Simulation summary

Formula	Space group	System	Functional	Volume [Å³ per atom]
MnRhNi6	Fmmm, no. 69	-	MACE-MPA-0 (machine-learned potential)	12
ZnHgSeTe	Pmm2, no. 25	-	Stillinger-Weber (force field)	28
K2GeBr4	I4/mmm, no. 139	-	PBE0	36
In5Al3PSb7	Pmm2, no. 25	-	PET-OMAD-S (machine-learned potential)	31
SiP2O6F2	P-3	-0.75% biaxial strain in the (0001) plane	MACE-MPA-0+D3(BJ) (machine-learned potential)	12
Zr2WRu3Si3	Amm2, no. 38	-3% equibiaxial strain in (001)	MACE-MPA-0 (machine-learned potential)	15
TiNb3C4	Pmm2, no. 25	-	PET-OMat-S (machine-learned potential)	12
CaCo2As2	I4/mmm	-	PET-OMat-S (machine-learned potential)	17
SrCa2Cr3Ni3P6	F222, no. 22	external pressure of 3 GPa	PBEsol	15
Ag2MnGeS4	I-4	spins parallel	r2SCAN	22
AgCr4MnSe8	F-43m, no. 216	-0.8% equibiaxial strain in (001)	PBEsol	21
Cs2SnF2Br4	C2/m	-	SevenNet-0+D3(BJ) (machine-learned potential)	33